DFT results

We ran r2SCAN+rVV10 on Pd₃VTe₄ (R3m, #160) and found that its wavelength (dip in reflectance) is 500 nm and its reflectance (dip in reflectance) is 39 %.
When Y₃ThRu₄ (R3̄m, #166) is calculated with r2SCAN meta-GGA, the wavelength (dip in reflectance) is 480 nm and the reflectance (dip in reflectance) is 42 %.
When HfPdPtGa (F4̄3m, #216) is calculated with r2SCAN meta-GGA, the wavelength (dip in reflectance) is 580 nm and the reflectance (dip in reflectance) is 37 %.
When Ba₂Ga₃Ge₅ (P4̄m2, #115) is calculated with r2SCAN meta-GGA, the wavelength (dip in reflectance) is 660 nm and the reflectance (dip in reflectance) is 58 %.
When Ta₂RhC (R3̄m, #166) is calculated with r2SCAN meta-GGA, the wavelength (dip in reflectance) is 440 nm and the reflectance (dip in reflectance) is 44 %.
When Ti₂TaPd₈ (C2/m, #12) is calculated with r2SCAN meta-GGA, the wavelength (dip in reflectance) is 480 nm and the reflectance (dip in reflectance) is 53 %.
When CaPtIn (P-62m) is calculated with r2SCAN meta-GGA, the wavelength (dip in reflectance) is 430 nm and the reflectance (dip in reflectance) is 40 %.
We ran r2SCAN meta-GGA on SrCa3Au4 (P4/mmm) and found that its wavelength (dip in reflectance) is 500 nm and its reflectance (dip in reflectance) is 29 %.
We ran r2SCAN+rVV10 on Au₃ZrTe₄ (P4̄3m, #215) and found that its wavelength (dip in reflectance) is 420 nm and its reflectance (dip in reflectance) is 34 %.
We ran r2SCAN meta-GGA on Nb₃MoGa₂C₂ (P3m1, #156) and found that its wavelength (dip in reflectance) is 690 nm and its reflectance (dip in reflectance) is 47 %.
We ran r2SCAN meta-GGA on La₂MgP₂ (P4/mbm, #127) and found that its wavelength (dip in reflectance) is 430 nm and its reflectance (dip in reflectance) is 35 %.
When Sc₅Ru₄Pd (P4/mmm, #123) is calculated with r2SCAN meta-GGA, the wavelength (dip in reflectance) is 450 nm and the reflectance (dip in reflectance) is 38 %.